formula & space group & case & theory & calculated minimum vertical band gap [eV] \\
\hline
Li$_{5}$HCl$_{4}$ & I4/mmm & ε = +2% along [110], all other strain components zero & HSE03 & 5.575 \\
Mg3Zn3Se4Te2 & P3m1 & - & AM05 & 0.866 \\